We ran DFT (r2SCAN) on Ni₂NdB₂C (space group I4/mmm, tetragonal) and found that its real dielectric function ε$_{1}$(633 nm) is 6.0 and its imaginary dielectric function ε$_{2}$(633 nm) is 18.

We ran DFT (r2SCAN) on La$_{2}$Rh$_{3}$PdSi$_{4}$ (space group P-4m2) and found that its real dielectric function ε$_{1}$(633 nm) is -3.3 and its imaginary dielectric function ε$_{2}$(633 nm) is 13.

We ran DFT (r2SCAN) on La$_{12}$GeSi$_{6}$ (space group Im-3) and found that its real dielectric function ε$_{1}$(633 nm) is -1.3 and its imaginary dielectric function ε$_{2}$(633 nm) is 22.

When Zr10GeSb6 (space group P-31m) is calculated with DFT (r2SCAN), the real dielectric function ε$_{1}$(633 nm) is -0.24 and the imaginary dielectric function ε$_{2}$(633 nm) is 18.

When Ba$_{3}$Pd$_{2}$Sn$_{7}$ (space group Cmmm) is calculated with DFT (r2SCAN), the real dielectric function ε$_{1}$(633 nm) is -4.6 and the imaginary dielectric function ε$_{2}$(633 nm) is 15.

When Y3Cu3Ga8 (space group Immm) is calculated with DFT (r2SCAN), the real dielectric function ε$_{1}$(633 nm) is -0.69 and the imaginary dielectric function ε$_{2}$(633 nm) is 30.

When Sr2Pd4InGa3 (space group P-4m2) is calculated with DFT (r2SCAN), the real dielectric function ε$_{1}$(633 nm) is -13 and the imaginary dielectric function ε$_{2}$(633 nm) is 9.5.

When SrPt$_{2}$Zn$_{2}$ (space group I4/mmm) is calculated with DFT (r2SCAN), the real dielectric function ε$_{1}$(633 nm) is -13 and the imaginary dielectric function ε$_{2}$(633 nm) is 14.